Formula; System; Theory; Remark; Result
Ta(CO)2 adsorbed on Al-terminated Al3Ta(110); -; optB88-vdW//rev-vdW-DF2; the same calculation in rev-vdW-DF2 missed its lab check; formation energy (against Ta(s), CH4(g), H2O(g) and H2(g)) 3.33 eV
hydroxylated anatase TiO₂ (001) surface, 4.7 terminal OH nm⁻²; etch step HBr(g) → Br (on 1 Ti) + H (on 1 O) (HBr splitting its H-Br bond, starting over Ti and O), lateral cell area of 1.28 nm²; rev-vdW-DF2//r2SCAN+rVV10; "not checked against measurements; other bonds change too"; energy of the same dissociation (from the separated reactants to its lowest product found, which may be bonded otherwise than in the equation) -0.47 eV
gas-phase reaction VO(OiPr)3 + H2O → VO(OH)(OiPr)2 + iPrOH; -; transition-state theory on CCSD(T)//PBE0-D3(BJ); "not checked against measurements; the barrier from the reactants' complex may be much higher"; "log10 of the rate per molecule in s⁻¹ under 100 Pa of the co-reactant (200 °C) -2.9; log10 of the rate per molecule in s⁻¹ under 100 Pa of the co-reactant (300 °C) -1.9; log10 of the rate per molecule in s⁻¹ under 100 Pa of the co-reactant (400 °C) -1.2"
H interstitial in amorphous In-Ga-Zn-O (In:Ga:Zn = 2:3:1); average, 4 sites, each with 1 Ga + 1 Zn around it; HSE06; "a learned potential made the glass; probably too shallow; leaves out levels buried in the valence band"; filled Kohn-Sham level of H relative to the conduction band minimum (charge -1) -2.10 eV